First-principles data

With WC, we obtain for Heusler MgPd$_2$Sb(110) (film 6.8 angstroms in thickness) (remark: doubtful: it includes the strain energy of another functional's geometry) a surface energy σ of 0.91 J m-2.
With HSE06 hybrid DFT, we obtain for Mg$_5$Ag$_4$Zn(110) in P4/mmm (film 9.4 angstroms in thickness) (remark: doubtful: it includes the strain energy of another functional's geometry) a surface energy σ of 0.84 J m-2.
With PET-OMat-S (machine-learned potential), we obtain for the (100) surface of Hf6FeNi in I4/mmm (6.7 Å film) a surface energy σ of 1.57 J m-2.
Calculations on TiCoGeSi(100) in Pmn2$_1$ (film 5.7 angstroms in thickness) with SevenNet-0 (machine-learned potential) yield a surface energy σ of 1.15 J m-2.